DFT results

Zr2ZnIn (space group I4/mmm, No. 139) by HISS => average volume per atom 20.2 Å³/atom
PtCu2 (space group Fm-3m, No. 225) by DFT-PBEsol (remark: without LO-TO splitting) => highest-frequency Γ mode without LO–TO splitting 203 cm^-1
Sc4SSeTe4 (space group Pm) by rVV10 => average volume per atom 28.2 Å³/atom
AgMnO2 (space group C2/m), +2% biaxial strain in the (100) plane by hybrid DFT (HSE06) (remark: not the ground state) => lowest zone-centre optic mode frequency (negative when imaginary) 85.64 cm^-1
YZrTe (space group P4/nmm, No. 129), on the lattice of ScZrTe by DFT (r2SCAN) => ρph(300 K) in the ab plane 16.07 μΩ cm, phonon resistivity ρph parallel to c at room temperature 55.06 μΩ cm, electron-phonon coupling strength λ 0.368, mean free path le of conduction electrons at room temperature 9.419 nm
MgZn3Se4 (space group P-4m2, No. 115), on the lattice of MgZn3S4 by DFT (r2SCAN) => mean NN distance 2.354 Å, mean distance between the selenium site and the 4 closest atoms 2.363 Å
SrCaSbI (space group R3m, No. 160) by DFT-PBEsol => zero-frequency electronic refractive index (directional average) 2.654
TiCo2Ge (space group Fm-3m), -1% biaxial strain in the (110) plane by SCAN => magnetization M 0.50 μ_B/atom [expt.: unstrained TiCo2Ge (Fm-3m): saturation moment per atom = 0.5 μB (low temperature compared to Tc, SQUID magnetometry)]